Simulation summary

We ran HSE06 on tetragonal Zn₂EuPN₄ (space group I-42m, No. 121) and found that its calculated lowest direct bandgap is 0.96 eV.

We ran r²SCAN+rVV10 on orthorhombic SnAu₂CaS₄ (space group I222, No. 23) and found that its Au 5d electron count per atom (filled states) is 9.6, its gold 5d band centre (filled states only, valence band top at zero) is -3.12 eV, its Sn 5s electron count per atom (filled states) is 1.2, its tin 5s band centre (filled states only, valence band top at zero) is -8.81 eV, its Sn 5p electron count per atom (filled states) is 2.0 and its S 3p electron count per atom (filled states) is 4.8.

When BaSn5Te6 (space group C2/m) is calculated with r²SCAN+rVV10, the energy above the convex hull is 41 meV/atom, the atomization energy per atom is 3.43 eV/atom, the mass density is 6.13 g/cm^3 and the formation enthalpy with spin-orbit coupling is -0.534 eV/atom.

We ran HSE06 on orthorhombic CrOBr (space group Pmmn, No. 59) and found that its calculated energy gap is 2.77 eV.

When trigonal Re₂CaSr₃N₆ (space group P-3m1, No. 164) is calculated with r2SCAN, the energy separation between the two highest valence bands is 0.34 eV.

We ran r2SCAN on Ag3In2(PO4)3 (space group C2/c) and found that its elastic stiffness C44 is 39.8 GPa, its elastic stiffness C55 is 40.4 GPa, its elastic stiffness C66 is 26.2 GPa, its elastic stiffness C15 is 23.4 GPa, its elastic stiffness C25 is 13.1 GPa and its elastic stiffness C35 is 3.9 GPa.

When tetragonal ZnRh₅W₄ (space group P4/mmm, No. 123) is calculated with r2SCAN, the bare intraband plasma frequency ħω_p is 6.36 eV, the lowest bare plasma energy over all polarisations is 5.18 eV, the fraction of incident sunlight absorbed by an opaque specimen is 36 %, the daylight transmission at 10 nm thickness is 12 %, the energy width ΔE of the hyperbolic window is 0.00 eV and the mean imaginary dielectric constant ε₂ due to interband transitions at wavelengths of 800 to 2500 nm is 30.

When orthorhombic SnSrTeSe (space group Pmm2, No. 25) is calculated with r²SCAN+rVV10 shifted to the HSE06 gap, the energy at which direct absorption first reaches 10 per micrometre is 1.46 eV and the maximum theoretical PV efficiency for a 0.5-micrometer-thick absorber (direct absorption only) is 19.3 %.

We ran r2SCAN on SrPb3F8 (space group I4/mmm) and found that its enthalpy of formation is -2.98 eV/atom.

When orthorhombic SnAuTe (space group Pca2₁, No. 29) is calculated with r²SCAN+rVV10, the ⟨q_Bader⟩(Au) is -0.60 e, the ⟨q_Bader⟩(Sn) is 0.76 e and the ⟨q_Bader⟩(Te) is -0.16 e.

When L12 Mn₃Sb (space group Pm-3m, No. 221) is calculated with r2SCAN, the enthalpy of formation is -0.08 eV/atom.

We ran r2SCAN on orthorhombic Sn₂RuLa (space group Cmcm, No. 63) and found that its Sn 5s electron count per atom (filled states) is 1.3, its centroid of the occupied Sn 5s PDOS (EF = 0) is -7.59 eV, its Sn 5p electron count per atom (filled states) is 2.6 and its centroid of the occupied Sn 5p PDOS (EF = 0) is -2.79 eV.